Calculated properties

orthorhombic Cs3AuGe4 [#59]
functional: DFT (r2SCAN)
calculated band gap: 1.06 eV

θ-CuGa2(0 0 1) surface, 5.8 Å film
functional: PW91
work function: 4.42 eV

C49 TiSi2 [Cmcm], (001) surface, 12.5 Å film
functional: PW91
remark: doubtful: it includes the strain energy of another functional's geometry
surface energy: 1.52 J/m2

orthorhombic Ta2CSe(0 1 0) surface [#44], 4.8 Å film
functional: DFT (LDA)
density of states within about 0.2 eV of the Fermi level: 0.664 states/eV per atom

rubidium sulfide, film with its surfaces parallel to the (111) planes, about 9 Å thick, with K for the outermost Rb
functional: HSE06@PBE
calculated smallest direct gap: 2.926 eV

tetragonal CoNi [#123]
functional: MEAM (force field)
volume: 11.0 Å³/atom

monoclinic AuCu2Sn3(1 1 0) surface [#12], 8.2 Å film
functional: DFT (LDA)
work function: 4.53 eV

trigonal TiMoN2 [#164]
functional: PET-OMAD-S (machine-learned potential)
remark: without LO-TO splitting
highest zone-center phonon: 587 cm-1

ZrRuSi [P-62m]
functional: DFT (LDA)
remark: doubtful
density of states within about 0.4 eV of the Fermi level: 0.476 states/eV per atom

monoclinic SbGaSe2Te [#8], freestanding sheet, 2 layers
functional: vdW-DF2
remark: doubtful
density of states within about 0.2 eV of the Fermi level: 0.140 states/eV per atom

trigonal MnFeNi [#156]
functional: DFT (r2SCAN)
formation energy: 0.45 eV/atom

trigonal AlBN2(11-20) surface [#156], 7.1 Å film
functional: DFT-PBE
remark: doubtful: it includes the strain energy of another functional's geometry
surface energy: 1.04 J/m2

AlGaN2 [P-4m2], (100) surface, 14.1 Å film
functional: DFT (r2SCAN)
calculated band gap: 2.55 eV

Al3AsP2 [P3m1], neutral Al-on-P antisite (site 1 of 2), 24-atom cell, from the pure elements
functional: DFT (LDA)
remark: doubtful: it includes the strain energy of another functional's geometry
formation energy: 3.78 eV

zinc blende silicon carbide(1 1 0) surface, 7.7 Å film, hydrogen-capped
functional: DFT (LDA)
electron affinity: 3.30 eV

cubic ordered In0.75Ga0.25Sb [#215]
functional: SevenNet-l3i5 (machine-learned potential)
volume: 34.9 Å³/atom

trigonal ordered Sc0.5Ga0.5N(11-20) surface [#156], 6.7 Å film
functional: DFT (r2SCAN)
ionization potential: 4.57 eV

hexagonal WSeTe [#186], freestanding sheet, 1 layer
functional: r²SCAN+rVV10
calculated smallest direct gap: 1.605 eV

coesite (silica)
functional: PBE0@PBE
calculated widest gap near the Fermi level: 8.483 eV
calculated gap between filled and empty levels: 8.483 eV
lab value: SiO2 (α-quartz, P3121): band gap = 8.9 eV

trigonal Zn3SSeTe [#156]
functional: PBE+D3(BJ)
calculated band gap: 0.48 eV

orthorhombic strontium bromide [#62], neutral Br-on-Sr antisite defect, 24-atom cell, Br-rich
functional: MACE-MPA-0+D3(BJ) (machine-learned potential)
formation energy: -0.74 eV

orthorhombic PdPtSiGe [#26]
functional: DFT-PBEsol
formation energy: -0.59 eV/atom

orthorhombic LiLa4CuO8 [#65], neutral interstitial F atom, 28-atom cell
functional: DFT (r2SCAN)
net spin moment of the cell: 1 μB
largest spin moment on one atom: 0.164 μB

orthorhombic Sc2SnO5(0 0 1) surface [#63], 10.4 Å film
functional: PET-MAD-S 1.6 (machine-learned potential)
surface energy: 1.52 J/m2